Simulation summary

Q: What does MS-B86bl give for the (110) face of tetragonal MoHfN (P4/nmm, no. 129) (9.0 Å film)?
A: The work function is 3.49 eV.

Task: estimate the r²SCAN result for V_O^× (next to 2 Sn and 1 Zr) in monoclinic ordered Hf0.5Zr0.5SnO4 (Pm, no. 6) (24-atom cell).
Answer: mean outward shift of the defect site's first shell of neighbours -0.047 Å and largest shift of a host atom 0.280 Å

Q: What does PET-OMAD-S (machine-learned potential) give for Vac_Se^× (site 2 of 4) in triclinic VWS2Se2 (P1, no. 1) (24-atom cell, from the pure elements) (remark: doubtful: it includes the strain energy of another functional's geometry)?
A: The formation energy is 3.11 eV.

Q: What does r²SCAN+rVV10 give for O_i^× in rhombohedral Sn3Se4 (R-3m, no. 166) (28-atom cell)?
A: The largest shift of a host atom is 0.598 Å.

Q: What does r²SCAN give for tetragonal ScSbTe (I4/mmm, no. 139)?
A: The lattice constant a is 4.171 Å and the lattice constant c is 17.79 Å.

Task: estimate the SevenNet-l3i5 (machine-learned potential) result for Ag substituting for Rh (next to 6 Sc and 2 Zr) in Sc5ZrRh6 (C2/m) (1 in 18).
Answer: substitution energy 1.61 eV

Q: What does r²SCAN+rVV10 give for the (11-20) face of trigonal GaMnMoC (P-3m1, no. 164) (7.4 Å film)?
A: The work function is 4.15 eV.

Task: estimate the MACE-MPA-0 (machine-learned potential) result for In_Ti in B2 RuTi (1 in 16).
Answer: substitution energy 1.22 eV

Task: estimate the PET-OMat-S (machine-learned potential) result for Ta_Pd in pyrite-type PdSe2 (1 in 8).
Answer: substitution energy -0.26 eV

Task: estimate the HISS result for V3B2 (P4/mbm).
Answer: density of states within about 0.4 eV of the Fermi level 0.227 states/eV per atom

Task: estimate the MS-B86bl result for PdAuSb2 (P-3m1) (remark: doubtful: it includes the strain energy of another functional's geometry).
Answer: formation energy -0.33 eV per atom

Q: What does PET-OMat-S (machine-learned potential) give for the (110) face of tetragonal ZnPd3Mg2 (P4/mmm, no. 123) (8.4 Å film)?
A: The surface energy is 1.08 J/m².

Task: estimate the PBEsol result for Hg_Ga (site 2 of 2) in triclinic Ga2MnS2Se2 (P1, no. 1) (1 in 10).
Answer: net spin moment of the cell 24 μB and largest spin moment on one atom 4.094 μB

Q: What does PBEsol give for V_P^× (site 4 of 4) in monoclinic In6P4AsSb (C2, no. 5) (36-atom cell) (remark: doubtful)?
A: The net spin moment of the cell is 0.144 μB and the largest spin moment on one atom is 0.008 μB.

Task: estimate the MACE-MPA-0 (machine-learned potential) result for rhombohedral GaV2C (R3m, no. 160).
Answer: lowest optical phonon at the zone centre (negative if imaginary) 113.6 cm⁻¹

Task: estimate the r²SCAN result for orthorhombic ordered Ba0.75Ca0.25RuO3 (Amm2, no. 38) (remark: doubtful: it includes the strain energy of another functional's geometry).
Answer: energy of mixing from CaRuO3 and BaRuO3 in the Pnma structure 16.59 meV/atom

Task: estimate the N12 result for Pb_In (site 6 of 6) in trigonal In6Te2Se3S (P3m1, no. 156) (1 in 18) (remark: doubtful: it includes the strain energy of another functional's geometry).
Answer: substitution energy 1.05 eV

Q: What does r²SCAN give for Ga_Zn (site 2 of 3) in orthorhombic Al3Zn4La2Si (C222, no. 21) (1 in 12)?
A: The substitution energy is -0.26 eV.

Q: What does HSE06 give for the (100) face of orthorhombic ordered In0.4Ga0.6As0.6Sb0.4 (Imm2, no. 44) (8.5 Å film)?
A: The electron affinity is 3.72 eV.

Q: What does PBEsol+DMFT give for pyrite-type RuO2?
A: The largest lasting moment of a d shell in the paramagnet is 0.520 μB and the largest instantaneous moment of a d shell is 1.676 μB.

Task: estimate the PET-MAD-S 1.6 (machine-learned potential) result for monoclinic MoNbTi4Si2 (Pm, no. 6).
Answer: formation energy -0.51 eV per atom

Task: estimate the r²SCAN result for the (111) surface of PdZn3 (Pm-3m) (6.6 Å film).
Answer: work function 4.74 eV

Task: estimate the HISS result for tetragonal TlIO4 (I41/a, no. 88).
Answer: calculated band gap 4.31 eV

Q: What does PBEsol give for V_Al^× (site 1 of 5) in rhombohedral Al5Ga2P4As3 (R3m, no. 160) (42-atom cell) (remark: doubtful: it relaxed to a cell whose proportions differ from the given one's by over 8%)?
A: The net spin moment of the cell is 1.36 μB and the largest spin moment on one atom is 0.201 μB.

Q: What does r²SCAN give for tetragonal TaNb2TiC4 (P4/mmm, no. 123)?
A: The lattice constant a is 4.443 Å and the lattice constant c is 4.443 Å.

Q: What does r²SCAN give for a (001) slab of NiWSi (about 10 Å thick (on the ordered crystal's own axes), with Co for the outermost W) (remark: doubtful)?
A: The work function is 4.73 eV.

Task: estimate the r²SCAN+rVV10 result for the (010) face of monoclinic double perovskite NbScSr2O6 (8.5 Å film).
Answer: ionization energy 6.10 eV

Task: estimate the WC result for Mn2Fe2CoPd2Ni (Fmmm) (remark: doubtful: it includes the strain energy of another functional's geometry).
Answer: energy of mixing from Fe4CoPd2Ni and Mn4CoPd2Ni in the I4/mmm structure 52.47 meV/atom

Task: estimate the r²SCAN result for orthorhombic AlGa4Y (Pmma, no. 51).
Answer: density of states within about 0.4 eV of the Fermi level 0.342 states/eV per atom

Task: estimate the OFR2 result for rhombohedral Al3NiPt2 (R3m, no. 160) (remark: doubtful: it includes the strain energy of another functional's geometry).
Answer: formation energy -0.67 eV per atom

Q: What does r²SCAN give for Si_Bi in rhombohedral BiBa3O (R-3m, no. 166) (1 in 7)?
A: The lattice constant a is 7.681 Å, the lattice constant c is 9.416 Å, the mean distance from the doped site to its 12 nearest neighbours is 3.770 Å and the change in volume per atom is -0.724 %.

Task: estimate the PBEsol result for trigonal HfSc3C2Sb2 (P3m1, no. 156).
Answer: formation energy -0.82 eV per atom